Q: What does r²SCAN give for MnNiGe (space group P4/nmm)?
A: The maximum local moment m_max is 3.53 μB, the volume magnetization μ0M is 0.92 T, the magnitude of the spin polarisation P at the Fermi energy is 2 % and the energy gain of the FM state over the most stable alternative spin configuration is 4 meV per magnetic atom.

Task: estimate the PBE result for YMnGa (space group P6̄2m).
Answer: maximum local moment m_max 3.42 μB, volume magnetization μ0M 0.00 T, magnitude of the spin polarisation P at the Fermi energy 0.0 % and energy gain of the FM state over the most stable alternative spin configuration -141 meV per magnetic atom

Q: What does r²SCAN give for BaMnAsH (space group P4/nmm)?
A: The maximum local moment m_max is 4.01 μB, the volume magnetization μ0M is 0.00 T and the energy gain of the FM state over the most stable alternative spin configuration is -415 meV per magnetic atom.

Task: estimate the r²SCAN result for AgCo₂SeCl₃ (space group P4̄m2).
Answer: maximum local moment m_max 2.34 μB, volume magnetization μ0M 0.00 T, magnitude of the spin polarisation P at the Fermi energy 0.0 % and energy gain of the FM state over the most stable alternative spin configuration -91 meV per magnetic atom

Task: estimate the r2SCAN+U+rVV10 result for cesium tetrachloroferrate(III) (space group P2₁/c).
Answer: maximum local moment m_max 4.00 μB, volume magnetization μ0M 0.00 T and energy gain of the FM state over the most stable alternative spin configuration -115 meV per magnetic atom

Q: What does r2SCAN+U give for CoRhF₆ (space group P1̄)?
A: The maximum local moment m_max is 2.71 μB, the volume magnetization μ0M is 0.48 T and the energy gain of the FM state over the most stable alternative spin configuration is 2.6 meV per magnetic atom.

Task: estimate the r²SCAN result for U₂CuP₃S (space group P4/nmm).
Answer: maximum local moment m_max 2.22 μB and magnitude of the spin polarisation P at the Fermi energy 0.0 %

Q: What does r2SCAN+U+rVV10 give for MnMo₂O₄ (space group I4₁/amd)?
A: The maximum local moment m_max is 4.06 μB, the volume magnetization μ0M is 0.00 T and the energy gain of the FM state over the most stable alternative spin configuration is -144 meV per magnetic atom.

Q: What does r2SCAN+U give for mullite-type YMn₂O₅?
A: The maximum local moment m_max is 3.27 μB, the volume magnetization μ0M is 0.00 T and the energy gain of the FM state over the most stable alternative spin configuration is -7 meV per magnetic atom.
Experiment gives YMn2O5 (phase not stated) an ordered moment of 2.78 μB (for Mn, 4.2 K, Mn4+ site, helical order, neutron diffraction).

Task: estimate the r2SCAN+rVV10 result for Cs4FeTe2I2 (space group Immm).
Answer: maximum local moment m_max 3.15 μB, volume magnetization μ0M 0.00 T and energy gain of the FM state over the most stable alternative spin configuration -290 meV per magnetic atom

Q: What does PBE give for CoNiSi (space group P6̄2m)?
A: The maximum local moment m_max is 0.48 μB, the volume magnetization μ0M is 0.20 T, the magnitude of the spin polarisation P at the Fermi energy is 41 % and the energy gain of the FM state over the most stable alternative spin configuration is 5 meV per magnetic atom.

Task: estimate the r²SCAN result for Ti₃Co₅B₂ (space group P4/mbm).
Answer: maximum local moment m_max 0.82 μB and magnitude of the spin polarisation P at the Fermi energy 82 %

Task: estimate the r²SCAN result for LiMnTe₂ (space group P3₁21).
Answer: maximum local moment m_max 4.38 μB, volume magnetization μ0M 0.49 T, magnitude of the spin polarisation P at the Fermi energy 97 % and energy gain of the FM state over the most stable alternative spin configuration 51.1 meV per magnetic atom

Q: What does r²SCAN give for CuMg₂O₂Cl₂ (space group I4/mmm)?
A: The maximum local moment m_max is 0.50 μB, the volume magnetization μ0M is 0.00 T and the energy gain of the FM state over the most stable alternative spin configuration is -89 meV per magnetic atom.

Task: estimate the r2SCAN+rVV10 result for MnFeO3(OH) (space group P2).
Answer: maximum local moment m_max 3.83 μB, volume magnetization μ0M 0.39 T and energy gain of the FM state over the most stable alternative spin configuration -113 meV per magnetic atom

Task: estimate the r²SCAN result for GdNiIn (space group P6̄2m).
Answer: maximum local moment m_max 7.15 μB, volume magnetization μ0M 1.42 T, magnitude of the spin polarisation P at the Fermi energy 4 % and energy gain of the FM state over the most stable alternative spin configuration 17 meV per magnetic atom